Zn5CdS4Te2 (space group Cm) / DFT-HSE06 / volume 23.5 Å³/atom
Cd<sub>3</sub>STe<sub>2</sub> (space group P6<sub>3</sub>mc) / DFT-PBEsol / lowest optical phonon at the zone centre (negative if imaginary) 18.27 cm⁻¹ / mean lattice thermal conductivity at 300 K 3.032 W/(m K) / lattice thermal conductivity across the c axis at 300 K 3.200 W/(m K) / lattice thermal conductivity along the c axis at 300 K 2.695 W/(m K) / mean lattice thermal conductivity at 300 K with a single isotope of each element 3.064 W/(m K)
ordered SrBr<sub>0.25</sub>Cl<sub>1.75</sub> (space group Pm) / PET-OMAD-S+D3(BJ) (machine-learned potential) / transverse speed of sound in a polycrystal 1.814 km/s / elastic Debye temperature 198.1 K
TiTaNbAl (space group F-43m), constrained to the TiTaMoAl lattice / SOGGA / density of states within about 0.2 eV of the Fermi level 0.849 states/eV per atom / mean Fermi velocity 3.109 10⁵ m/s